[r2SCAN+rVV10] tetragonal Ta₂Se(001) grown on tetragonal Ti₅Si₄(001): ideal work of separation = 1.20 J m⁻², minimum interfacial distance = 2.46 Å, contact potential = 0.122 eV
[r2SCAN+rVV10] cubic CdF₂(110) grown on rhombohedral Y₆WO₁₂(01-12): ideal work of separation = 1.89 J m⁻², minimum interfacial distance = 2.18 Å, interface dipole = -0.0125 eV
[r2SCAN+rVV10] tetragonal MgF₂(100) grown on cubic ZrO₂(110), lattice match 3: ideal work of separation = 1.23 J m⁻², minimum interfacial distance = 1.93 Å, interface dipole = 1.78 eV
[r2SCAN+rVV10] R-3m RbNdO2(0001) on Pnma SnSe(100): ideal work of separation = 0.246 J m⁻², minimum interfacial distance = 3.65 Å, interface dipole = -1.91 eV
[r2SCAN+rVV10] hexagonal VB₂(10-11) grown on TaN(10-11) (P-6m2): ideal work of separation = 5.80 J m⁻², minimum interfacial distance = 2.31 Å, contact potential = 0.459 eV
[r2SCAN+rVV10] face-centered cubic Pt(100) grown on hexagonal Ti(10-11), lattice match 3: ideal work of separation = 6.84 J m⁻², minimum interfacial distance = 2.46 Å, contact potential = 1.78 eV
[r2SCAN+rVV10] orthorhombic Pt₂Ge₃(100) grown on t-ZrO₂(101) (remark: this method failed a lab check: work of separation): ideal work of separation = 1.12 J m⁻²
[r2SCAN+rVV10] Fm-3m SrTe(100) on Pnma SrCaSi(100): ideal work of separation = 0.720 J m⁻², minimum interfacial distance = 3.14 Å, interface dipole = 0.507 eV